First-principles data

r2SCAN+rVV10 gives the reaction Co(C5H5)(CO)* → Co(C5H5)* + CO* (further dissociation; following CoCp(CO)2 → Co(C5H5)(CO)* + CO*; the grafted Co is bonded to four Ta of the surface) on bare Ta(110) (1.23 nm² cell) (remark: a structure isn't fully relaxed; the saddle may be that of another motion) a Co-C distance at the transition state (a bond that the reaction breaks) of 3.11 Å and a lower bound on the transition state's imaginary frequency of 52 cm-1.